Calculated properties

At the DFT-PBE level, a neutral vacant tin site (Va_Sn) in InNb6Sn (Pm-3, no. 200) (32-atom cell, from the pure elements) shows a defect formation energy of 4.08 eV. At the DFT-PBE level, a neutral hydrogen interstitial defect (H_i) in HfO8Si2Zr (I-4m2, no. 119) (36-atom cell, from the pure elements) shows a defect formation energy of 3.11 eV.